HSE run on In replacing Al near the interface of an amorphous Al₂O₃ layer on amorphous InGa₃Zn₂O₈, d = 1.3 Å from interface 2 into a-Al₂O₃, local coordination 4 × O (remark: one site in one model; shallow levels aren't counted) finished: most stable charge state over the full EF range of the a-InGa₃Zn₂O₈ bandgap = 0.00 e